We ran r²SCAN on monoclinic Ba6Ge2N (No. 14) and found that its E_hull is 0.0 meV/atom, its cohesive energy per atom is 3.38 eV per atom and its theoretical density is 4.80 g cm⁻³.